| formula | symmetry | case | theory | LDA-calculated energy gap [eV] |
|---|---|---|---|---|
| MoCaTeO$_6$ | P$\bar{4}$2$_1$m | compare: mixture | DFT (LDA) | 3.01 |